Simulation summary

Formula & Space group & System & Theory & Remark & Result \\
\hline
trigonal Sn$_2$GeTe$_3$ & P$\bar{3}$m1 & +2% biaxial strain in the (0001) plane & MS2 & - & average in-plane normal stress (+ tensile, − compressive) 0.695 GPa \\
trigonal RuAgCu & P3m1 & - & DFT (PBEsol) & - & E$_f$ 0.34 eV atom⁻¹ \\
cubic BaSrTi$_2$O$_6$ & Fm$\bar{3}$m & - & DFT (PBEsol) & - & average volume per atom 12.3 Å³/atom \\
InLiO & P4/mmm & - & SevenNet-l3i5 (machine-learned potential) & - & C$_{44}$ 37.45 GPa; Poisson's ratio from the Hill-averaged bulk and shear moduli 0.247; v$_L$ (polycrystal) 5.212 km/s; v$_t$ (polycrystal) 3.019 km/s; elastic-constant Debye temperature T$_D$ 419.4 K \\
rhombohedral CdSnF$_6$ & R$\bar{3}$ & +4.5% biaxial strain in the (0001) plane & DFT (PBE) & doubtful & strain energy 2.947 meV/atom \\
orthorhombic GeSi$_2$O$_6$ & C222 & +1% uniaxial strain along [001], other dimensions held & GLLB-SC & - & effective mass of electrons 0.60 m0 \\
Mn2ZrTiO6 & R3 & +1.2% biaxial strain in the (0001) plane & mBJ & not the ground state & maximum atom-resolved spin moment 4.587 Bohr magnetons \\
trigonal HgZnSSe & P3m1 & -1.5% biaxial strain in the (0001) plane & DFT (PBE) & - & computed band-gap energy 0.00 eV \\
rhombohedral AuGaSTe & R3m & - & PBE+D3(BJ) & - & average volume per atom 25.7 Å³/atom \\
Cu2Cl3 & R-3c & - & DFT-LDA & - & E$_f$ -0.64 eV atom⁻¹ \\
rhombohedral GeSi$_3$O$_8$ & R3m & - & DFT (PBE) & doubtful: it includes the strain energy of another functional's geometry & E$_f$ -2.34 eV atom⁻¹ \\
orthorhombic Ba$_2$TiPbO$_6$ & Amm2 & -3% uniaxial strain along [100] & DFT (PBEsol) & - & computed direct gap E$_g$,dir 1.740 eV \\
tetragonal InGe & I$\bar{4}$m2 & - & DFT (PBEsol) & - & crystallographic density D$_x$ 7.048 g/cm^3; average nearest-neighbor distance ⟨d$_{NN}$⟩ 2.819 Å; a-axis length 5.436 Å; lattice parameter c 2.989 Å; avg. NN distance at the In site (6 neighbors) 2.876 Å \\
In4Sb3As & Amm2 & - & DFT (PBE) & - & average volume per atom 34.7 Å³/atom \\
trigonal Zn$_8$S$_5$Se$_3$ & P3m1 & +2% biaxial strain in the (0001) plane & GLLB-SC & - & effective mass of electrons 0.17 m0 \\
wurtzite GaP & - & -1.5% biaxial strain in the (0001) plane & GFN1-xTB (tight binding) & - & strain energy 5.225 meV/atom; average in-plane normal stress (+ tensile, − compressive) -2.533 GPa \\
cubic Mn$_3$GaP & Pm$\bar{3}$m & - & DFT (PBEsol) & not the ground state & net magnetization 1.93 μB/atom \\
LuFeB4 & Pbam & - & DFT (PBE) & - & average volume per atom 9.1 Å³/atom \\
tetragonal La$_5$Co$_4$HgGa$_{15}$ & I4mm & - & DFT (PBE) & - & maximum atom-resolved spin moment 0.000 Bohr magnetons \\
orthorhombic ScCuOTe & Pmm2 & +3% biaxial strain in the (001) plane & SevenNet-l3i5 (machine-learned potential) & - & strain energy 17.09 meV/atom; average in-plane normal stress (+ tensile, − compressive) 4.788 GPa \\
trigonal Cd$_2$OS & P3m1 & - & PET-OMat-S+D3(BJ) (machine-learned potential) & - & average volume per atom 20.7 Å³/atom \\
tetragonal Sr$_2$TiSnO$_6$ & P4/mmm & at 2 GPa & DFT (PBEsol) & doubtful & hole effective mass m$_h$* harmonically averaged over directions 1.062 m0 \\
triclinic NaVOH$_3$ & P$\bar{1}$ & - & PET-OMat-S (machine-learned potential) & not the ground state & bulk modulus K 42 GPa \\
orthorhombic Ga$_2$Al$_3$P$_2$As$_3$ & Imm2 & - & revPBE+D3(BJ) & - & hole effective mass m$_h$* harmonically averaged over directions 0.241 m0 \\